{"formula": "two-atom system of uncharged S and Y in free space", "case": "unrestricted formalism, lowest electronic state obtained", "xc": "scalar-relativistic r²SCAN", "2M_S at R = 0.2 Å": 1, "2M_S at R = 0.25 Å": 1, "2M_S at R = 0.3 Å": 1, "2M_S at R = 0.35 Å": 1, "2M_S at R = 0.4 Å": 1, "2M_S at R = 0.45 Å": 1}
{"formula": "amorphous Al2O3 surface with an OH density of 7.2 nm⁻²", "case": "reaction O-[C10H23Si]* + MoCl5 → O-MoCl4* + [C10H23Si]Cl at a full inhibitor layer of (dimethylamino)dimethyl(octyl)silane (bound by SiMe2(nOct)(NMe2) + H* → SiC10H23* + C2H7N; 2.7 per nm²), less one molecule per cell,, supercell area of 1.11 nm²", "xc": "r²SCAN+rVV10", "remark": "an unconfirmed saddle; energies may be too low, as the slab itself rearranged; one patch of a glass that a learned potential made; the slab has a lower form", "qB(reacting O, TS) from Bader charge analysis [e]": -1.37, "qB(reacting Si, TS) from Bader charge analysis [e]": 2.87, "qB(reacting Mo, TS) from Bader charge analysis [e]": 2.21, "qB(reacting Cl, TS) from Bader charge analysis [e]": -0.59}
{"formula": "Ru (single atom) / free-standing pristine 1L 1T-TiS2", "xc": "HSE06+rVV10 on r²SCAN+rVV10 geometries", "remark": "the same calculation in r2SCAN+rVV10 missed its lab check", "binding strength at the deepest site, measured from the isolated atom (positive if bound) [eV]": 4.58, "transition-state energy for penetration relative to the free atom [eV]": -2.86}
{"formula": "adsorbed CoI2 on Si-terminated CoSi2(111)", "xc": "r²SCAN+rVV10//rev-vdW-DF2", "remark": "the same calculation in rev-vdW-DF2 missed its lab check on binding energies", "ΔG_ads (harmonic approximation, 200 °C, 10 Pa) [eV]": -2.11, "ΔG_ads (harmonic approximation, 300 °C, 10 Pa) [eV]": -1.83, "ΔG_ads (harmonic approximation, 400 °C, 10 Pa) [eV]": -1.56}
{"formula": "gaseous Pt(PF3)4", "case": "name: tetrakis(trifluorophosphine)platinum", "xc": "ωB97X-D3(BJ)", "center-to-ligand Pt-P separation [angstrom]": 2.228, "min ∠P-Pt-P [°]": 109, "largest P–Pt–P bond angle [°]": 110}
{"formula": "amorphous InGaZnO_x (In/Ga/Zn molar ratio 1/2/1)", "case": "Ga atom (neighbours O at 1.93, 1.94, 1.99 and 2.09 Å; nearest metal Zn at 2.90 Å; 1.97 Å from the defect) with the most spin in its sphere at an O vacancy (charge +1; the missing O was bonded to 1 In, 1 Ga and 1 Zn; nearest metals Ga at 2.0 Å, Zn at 2.0 Å, In at 2.9 Å, Ga at 3.1 Å and Ga at 3.2 Å)", "xc": "LAK on r²SCAN geometries", "remark": "not checked against measurements; a learned potential made the glass; the isotropic part lacks core polarization; this form is never the stable one in HSE06", "isotropic component of the ⁶⁹Ga hyperfine coupling tensor [MHz]": 1809, "⁶⁹Ga principal HFCC (smallest in magnitude) [MHz]": 1740, "gallium-69 principal hyperfine parameter A of intermediate magnitude [MHz]": 1741, "principal ⁶⁹Ga hyperfine coupling constant of largest magnitude [MHz]": 1945}
{"formula": "Lu3TlC", "sg": "Pm-3m", "case": "r2SCAN structure", "xc": "r²SCAN+SOC + Boltzmann transport with a constant relaxation time", "remark": "the same calculation in r2SCAN missed its lab check on Hall coefficients for a constant mean free path; its Fermi surface is small, so slight doping could change this greatly", "ordinary Hall coefficient R0 in the weak-field limit at 295 K (negative for electron-like carriers) [×10⁻¹⁰ m³/C]": -153}
{"formula": "amorphous phase of InGaZnO4 (270 K/ps quench)", "case": "Ga atom (bonded to 5 O; 3.90 Å from the defect) at interstitial H (charge +1; as a hydroxyl; nearest metals Zn at 2.2 Å, Ga at 2.4 Å, Zn at 2.6 Å, Zn at 2.7 Å and In at 2.7 Å)", "xc": "DFT-r2SCAN", "remark": "not checked against measurements; a learned potential made the glass; without the cell's charged background, about 0.2 eV higher per unit of positive charge; with the core hole its sign may differ", "Ga 1s binding energy shift in the initial-state approximation, relative to the Ga mean in the pristine film [eV]": 0.32, "change in the atom's initial-state Ga 1s binding energy on introducing the defect [eV]": -0.06}
{"formula": "the gas-phase dissociative electron attachment e⁻ + MoH → Mo⁻ + H", "xc": "r²SCAN-D4//ωB97X-D3(BJ)", "remark": "not checked against measurements", "thermodynamic threshold energy at 0 K [eV]": 1.98}
{"formula": "free-standing (110)-oriented anatase TiO2 film (I41/amd, 10 cation layers thick)", "case": "clean surface", "xc": "PBEsol on r²SCAN+rVV10 geometries", "remark": "not checked against measurements; these methods wrongly put other TiO2 phases below rutile", "energy with the rutile-structured bulk (P42/mnm) taken as zero [meV per cation]": 313.7, "relative energy of the corresponding bulk phase (bulk rutile, P42/mnm, taken as zero) [meV per cation]": -63.4}
{"formula": "SiCl2I2 adsorbed on Si-terminated ZrSi2(021) (axes c < a < b)", "xc": "r²SCAN+rVV10//rev-vdW-DF2", "remark": "the same calculation in rev-vdW-DF2 missed its lab check on binding energies", "ΔG_ads (harmonic approximation, 200 °C, 10 Pa) [eV]": 0.63, "ΔG_ads (harmonic approximation, 300 °C, 10 Pa) [eV]": 0.87, "ΔG_ads (harmonic approximation, 400 °C, 10 Pa) [eV]": 1.12}
{"formula": "fluorine-terminated silicon (100) in the 2×1 reconstruction (one F at each end of every dimer)", "case": "recoil ejection of F from the surface, kick 25° from the outward normal at a random open azimuth to the F atom, which has 1 F-Si bond to the surface and is outermost, 1.18 nm² cell at 0 K", "xc": "DFT-r2SCAN", "remark": "this method missed its lab check on differences between elements' cohesive energies", "ΔE for removal of neutral F to infinity (all atoms frozen) [eV]": 5.72}